compound  system  functional  remark  result
the reaction Al(acac)(CH3)2* → Al(acac)(CH3)* + CH3* on Rh(211)  acac: acetylacetonate  harmonic transition-state theory on r²SCAN+rVV10//rev-vdW-DF2  the same calculation in rev-vdW-DF2 missed its lab check on barriers; an earlier saddle may be higher; the slab's lower magnetic state isn't used  log10(k$_1$/s⁻¹), forward step, T = 200 °C 12.7; log10(k$_1$/s⁻¹), forward step, T = 300 °C 12.7; log10(k$_1$/s⁻¹), forward step, T = 400 °C 12.6; log10 of the site-normalized backward rate constant in s⁻¹ at unit coverages, 300 °C 1.6; common logarithm of the reaction probability per molecule striking the surface from the gas at 300 °C 0.0
elementary step Mo(CO)6* + O* ⟶ Mo(CO)5* + CO2* on O-precovered Mo(110) at 9.1 O per nm²  1.75 nm² cell  harmonic transition-state theory on r²SCAN+rVV10//rev-vdW-DF2  the same calculation in rev-vdW-DF2 missed its lab check on clean surfaces' barriers; the barrier may be too high, as the path starts above the reactants' lowest state; the saddle has no imaginary mode on a rigid slab; may be too fast, as any rise to the separated fragments isn't counted  log10 of the forward rate constant in site⁻¹ s⁻¹ at 200 °C and unit coverages -15.8; log10 of the forward rate constant in site⁻¹ s⁻¹ at 300 °C and unit coverages -10.9; log10 of the forward rate constant in site⁻¹ s⁻¹ at 400 °C and unit coverages -7.5
the reaction cyclo[C(CHC)CH(O)CHCCHCH]* → cyclo[C(CHC)CH(O)CHCCCH]* + H* on Ru(10-11)  -  harmonic transition-state theory on r²SCAN+rVV10//rev-vdW-DF2  the same calculation in rev-vdW-DF2 missed its lab check on barriers  log10(k$_1$/s⁻¹), forward step, T = 200 °C 6.7; log10(k$_1$/s⁻¹), forward step, T = 300 °C 7.9; log10(k$_1$/s⁻¹), forward step, T = 400 °C 8.7; log10 of the site-normalized backward rate constant in s⁻¹ at unit coverages, 300 °C 6.5